Simulation summary

1. Zr3GeSi (Cmmm), (120) slab: r2SCAN meta-GGA WF 3.8 eV
2. beta-B2O3 (Cmc21): DD-RSH-CAM offset of the lowest direct gap above the band gap calculated with DD-RSH-CAM 0.19 eV